rev-vdW-DF2 predicts that the reaction Al(CH3)2(Cp)* → Al(CH3)2* + (Cp)* on Al-terminated Al3Ti(110) (remark: this method missed its lab check; a reactant or product has no intact minimum) has a transition-state energy referenced to the vapor-phase reactant of -0.55 eV.
scalar-relativistic r²SCAN gives an isolated He⁰–Ti⁰ atom pair (lowest-energy state found, μ > 0 for Ti(δ+) polarity) a dipole moment at a separation of 0.05 Å of 0.70 D, a dipole moment at a separation of 0.07 Å of 0.99 D, a dipole moment at a separation of 0.1 Å of 1.07 D, a dipole moment at a separation of 0.125 Å of 0.80 D, a dipole moment at a separation of 0.15 Å of 0.72 D and a dipole moment at a separation of 0.2 Å of 0.62 D.
harmonic transition-state theory on rev-vdW-DF2 predicts that the bond-breaking step that turns adsorbed CH3CHO into adsorbed CH3CO plus hydrogen adatom on Al/Rh-terminated RhAl(110) (remark: this method missed its lab check on barriers) has a log₁₀ of the forward rate constant k_f (s⁻¹) at 200 °C of 10.3, a log₁₀ of the forward rate constant k_f (s⁻¹) at 300 °C of 10.9, a log₁₀ of the forward rate constant k_f (s⁻¹) at 400 °C of 11.3, a log10 of the reverse rate coefficient in s⁻¹ per surface site at 300 °C, for unit coverages of the reacting species of 4.8 and a log10 of the reactive sticking coefficient at 300 °C of 0.0.
HSE06 on r²SCAN geometries predicts that an O atom (bonded to 2 In and 1 Zn; 3.03 Å from the defect) at interstitial H (charge -1; as a hydroxyl; nearest metals Ga at 2.4 Å, Zn at 2.5 Å, In at 3.1 Å, Ga at 3.4 Å and Zn at 3.6 Å) in underdense amorphous InGaZnO4 of density 5.53 g/cm³ (remark: such values missed their lab check; a learned potential made the glass; metals trap two of the electrons, and in HSE06 such forms are almost never as stable as charge +1; includes a lasting rearrangement of the glass) has a NQCC C_Q for ¹⁷O of 4.25 MHz.
r²SCAN+rVV10 predicts that an F atom (bonded to Ga; accepting an H bond from O; one of 3 alike) of intact adsorbed GaF3 on hydroxylated α-Al2O3(0001), with 15.3 bridging OH per nm² (coverage 0.73 per nm²) has a bond distance R(F–Ga) of 1.76 Å, an accepted H-bond length (H···acceptor, O donor) of 2.20 Å and a vertical offset Δz from the highest non-H atom of the pre-adsorption surface of 2.4 Å.
DFT (r2SCAN) gives the 13 non-hydroxyl O atoms (those within 4 Å of the defect) at interstitial H (charge -1; as a hydroxyl; nearest metals In at 2.6 Å, In at 2.7 Å, In at 2.8 Å, In at 2.9 Å and In at 3.0 Å) in amorphous In2O3 (remark: not checked against measurements; a learned potential made the glass; metals trap two of the electrons, and in HSE06 such forms are almost never as stable as charge +1; includes a lasting rearrangement of the glass; without the cell's charged background, about 0.2 eV higher per unit of positive charge) an average defect-induced change in the initial-state O 1s binding energy of the same atoms of -0.08 eV.
PBEsol at r²SCAN's lattice predicts that K in an interstitial position complexed with a C substitutional on O in alpha-quartz SiO2 (P3221) (charge -1, C1 symmetry, local vibrational mode: the only one, in a phonon gap) (remark: its lab check passed, but had no case like this) has an ω_harm of 1012 1/cm.
transition-state theory on r²SCAN+rVV10 gives a lone Ir ad-atom directly on GaN(10-10), with no layer in between (remark: this method missed its lab check on barriers; assumes that the spin changes freely along the path) a single-path hopping rate in the most favourable direction at 25 °C of 0.0069 s⁻¹, a single-path hopping rate in the most favourable direction at 100 °C of 6.5 s⁻¹, a single-path hopping rate in the most favourable direction at 250 °C of 16000 s⁻¹ and a single-path hopping rate in the most favourable direction at 400 °C of 1.2e+06 s⁻¹.